Formula  Symmetry  System  Theory  Remark  Result
Hg substituting for Al at the Σ7 (321)[-111] symmetric tilt grain boundary in fcc Al  -  boundary decorated with one Hg atom per 0.30 nm², elongated along its normal at 0 K with the cross-section held fixed, bicrystal cell of 52 sites, smallest width 4.9 Å, interboundary distance 14 Å, strain computed from the undecorated bicrystal's length  r2SCAN meta-GGA  a rearranged structure's, as its atoms slid first  distance between the Al-Al neighbours that the load stretches most (at the highest stress) 4.17 Å; radius of the largest void, to the nearest nucleus (at the highest stress) 2.5 Å; largest lateral slip between neighbouring atoms (at the highest stress) 1.4 Å
PtAl2  Fm-3m, #225  cubic fluorite phase, [100] tensile loading, zero lateral and shear stresses  r2SCAN meta-GGA  past the first instability in r2SCAN  length of the most stretched Al–Al bond at 40% tensile strain 4.129 Å; length of the most stretched Al–Al bond at 42.5% tensile strain 4.203 Å; length of the most stretched Al–Al bond at 45% tensile strain 4.277 Å; length of the most stretched Al–Al bond at 47.5% tensile strain 4.350 Å; length of the most stretched Al–Al bond at 50% tensile strain 4.424 Å; length of the most stretched Al–Al bond at 52.5% tensile strain 4.498 Å
AuAl2  Fm-3m, #225  cubic fluorite phase, [100] tensile loading, zero lateral and shear stresses  r2SCAN meta-GGA  -  length of the most stretched Al–Al bond at 12.5% tensile strain 3.378 Å; length of the most stretched Al–Al bond at 15% tensile strain 3.453 Å
Ru2Al3  I4/mmm, #139  Os2Al3 prototype, [100] tensile loading, all other stresses zero  r2SCAN meta-GGA  -  length of the most stretched Al–Al bond at 12.5% tensile strain 3.460 Å; length of the most stretched Al–Al bond at 13.8% tensile strain 3.499 Å; length of the most stretched Al–Al bond at 15% tensile strain 3.537 Å